Computed values

Na9Ta2VTe12 in P3m1 by B1WC → calculated electronic band gap 1.31 eV
Zr2PS2 in R-3m, #166, S-site Se, 1 out of 14 by r2SCAN+SOC (remark: doubtful: it includes the strain energy of another functional's geometry) → substitutional energy 0.31 eV
PtPd3Au2 in P4/mmm by MACE-MPA-0 (machine-learned potential) → ΔEf -0.06 eV atom⁻¹
MnZnCr4S8 in F-43m, #216 by rMS-RPBEl → max. atomic spin moment ms 4.232 Bohr magnetons